Calculated properties

* HfSe2S [P2_1/m]: optB86b-vdW volume 22.1 Å³/atom
* Th3Si2 [P4/mbm]: r2SCAN shear modulus 52 GPa, Young's modulus 132 GPa
* Sc4SbTe3 [P6_3/mmc]: r2SCAN energy of formation -1.31 eV/atom
* BaCuScS3 [Cmcm]: r2SCAN density 4.43 g/cm³, energy above competing phases -67 meV/atom, cohesive energy 5.03 eV/atom
* InAsSe [Pnma], gap: HSE06, wavelength: 589, thickness: 500: r2SCAN with independent particles and HSE06's gap, where absorption reaches 1 per μm photon energy at which absorption reaches 1 per μm 1.40 eV
* Mo2Fe21C6 [Fm-3m]: r2SCAN energy of formation 0.14 eV/atom
* Ti2Si2O7 [C2/m]: r2SCAN density 3.61 g/cm³, energy above competing phases 39 meV/atom, cohesive energy 6.56 eV/atom
* LuSb3O9 [Cc]: HSE06 theoretical band gap 3.17 eV
* Ag2MoTe4O12 [C2/c]: r2SCAN density 5.96 g/cm³, energy above competing phases -5 meV/atom, cohesive energy 4.03 eV/atom
* AlGeTe [R-3m]: r2SCAN+rVV10 density 4.47 g/cm³, energy above competing phases -36 meV/atom, cohesive energy 3.77 eV/atom
* K2AlH5 [P4/mmm]: r2SCAN energy to give off H2 0.89 eV per molecule, mass that the first step gives off as H2 0.91 %
* Pr2Mn2Co15 [R-3m]: r2SCAN (remark: 4f moments left out) net moment 1.67 μB/atom; vs expt.: saturation moment per atom 1.52 μB (293 K)
* Zr2Al3 [Fdd2]: r2SCAN net moment 0.00 μB/atom
* PdGa2 [Fm-3m], (110)-oriented surface: r2SCAN surface energy 1.06 J/m2
* Cu2GaBS4 [I-42m]: r2SCAN+rVV10 shear modulus 49 GPa, Young's modulus 127 GPa
* Mg4TeS3 [Pm-3m]: r2SCAN density 3.33 g/cm³, energy above competing phases 143 meV/atom, cohesive energy 3.63 eV/atom